rhombohedral Cd2Pb3Se5 [R-3m]
functional: optPBE-vdW
computed smallest direct gap: 0.571 eV

orthorhombic Co2CuMo4Ni [Pmm2]
functional: HSE06 hybrid DFT
density of states within about 0.4 eV of the Fermi level: 0.571 states/eV per atom

cubic SnTe2 [Pa-3], Pbca prior to optimization
functional: TASK
remark: doubtful
density of states within about 0.4 eV of the Fermi level: 0.486 states/eV per atom

triclinic C4H12Br6O4Ta2 [P-1], under 1.5 GPa pressure
functional: r²SCAN+D3(BJ)
lowest optical phonon at the zone centre (negative if imaginary): 34.47 cm⁻¹

tetragonal Co4PdSi5 [P4/m]
functional: SOGGA
computed band gap: 0.00 eV

orthorhombic AlCo2Sc2 [Immm]
functional: r2SCAN meta-GGA
bulk modulus: 123 GPa

monoclinic Ag5K7O16Sb4 [P2]
functional: r2SCAN meta-GGA
volume: 15.4 Å³/atom

Ag2Zn3In3 [R32]
functional: r2SCAN meta-GGA
density: 8.237 g/cm³
mean distance to the nearest neighbour: 2.717 Å
lattice constant a: 7.550 Å
lattice constant c: 9.267 Å
mean distance from the In site to its 14 nearest neighbours: 3.127 Å